Simulation summary

r²SCAN+SOC predicts that C5H5N6NaO (P21/c) has a SOC-induced valence-band spin splitting of 0.00 meV, a valence-band linear Rashba/Dresselhaus spin-splitting coefficient of 0.00 eV Å, a spin-orbit-induced spin splitting in the conduction band of 0.00 meV and a k-linear conduction-band spin-splitting coefficient of 0.00 eV Å.

r²SCAN+SOC predicts that Bi₃Br₂NaO₄ (Amm2) has a SOC-induced valence-band spin splitting of 13 meV, a spin-orbit-induced spin splitting in the conduction band of 270 meV and a k-linear conduction-band spin-splitting coefficient of 1.7 eV Å.

r²SCAN+SOC predicts that SrTaO2N (Ama2) has a SOC-induced valence-band spin splitting of 0.00 meV, a spin-orbit-induced spin splitting in the conduction band of 0.00 meV and a k-linear conduction-band spin-splitting coefficient of 0.11 eV Å.

r²SCAN+SOC gives C₁₄H₁₄BrN (P1̄) a SOC-induced valence-band spin splitting of 0.00 meV, a valence-band linear Rashba/Dresselhaus spin-splitting coefficient of 0.00 eV Å, a spin-orbit-induced spin splitting in the conduction band of 0.00 meV and a k-linear conduction-band spin-splitting coefficient of 0.00 eV Å.